Computed values

Q: What does r²SCAN give for Ir Σ5 (001) twist GB (fcc) with Ge (1 solute atom per 0.74 nm²) (remark: this method missed its lab check)?
A: The solute segregation energy to the lowest-energy site from a substitutional site in bulk Ir (negative if bound) is -0.84 eV.

Q: What does r²SCAN give for O at the Ir/β-Si3N4 coincidence phase boundary, (111) plane of Ir against (0001) plane of β-Si3N4 (ground-state interstitial site, one solute per 1.60 nm² of interface, 25:3 surface-cell match, rotation angle 30°, Si3N4 under 3.2% and 3.2% in-plane strain) (remark: not checked against measurements; an idealized interface, with no sites tried inside the Si3N4)?
A: The energy of the segregated solute minus that of the solute on a substitutional site in bulk Ir is -3.64 eV.